Computed values

crystal & symmetry & system & functional & remark & result \\
\hline
Yb2ScInO & P4/mmm & - & MACE-MPA-0 (machine-learned potential) & - & enthalpy of formation -1.55 eV atom⁻¹ \\
TiMo3N4 & P-3m1 & - & MACE-MPA-0 (machine-learned potential) & - & average volume per atom 9.9 A^3/atom \\
ScGa2 & P6/mmm & - & HSE06 & - & average DOS within approximately ±0.2 eV of the Fermi level 0.340 states/eV per atom; average electron speed at the Fermi level 6.224 10⁵ m/s \\
TiIrRhGa & I-4m2 & - & PBEsol & - & θD from elastic constants 406.1 K \\
BaMg2O3 & Immm & at 8 GPa & HSE06 & - & calculated band-gap energy 4.73 eV \\
Mn2Ge & P6_3/mmc & - & PBEsol & without LO-TO splitting & top zone-centre optical mode 306 cm⁻¹ \\
CsCl-type ruthenium monosilicide & Pm-3m & -3.6% uniaxial strain along [111] & HSE06 & - & average DOS within approximately ±0.2 eV of the Fermi level 0.111 states/eV per atom; E_strain 12.59 meV/atom; stress along the uniaxial loading direction (positive for tension) -8.877 GPa \\
LuScCCl2 & P2/m & - & SevenNet-l3i5+D3(BJ) (machine-learned potential) & - & Hill shear modulus 20.99 GPa; E_Hill 53.10 GPa; maximum phonon frequency at Γ (simulation cell) 603.4 cm⁻¹; mixing energy relative to Lu2CCl2 and Sc2CCl2 in the R-3m structure 4.383 meV/atom; ν_VRH 0.265 \\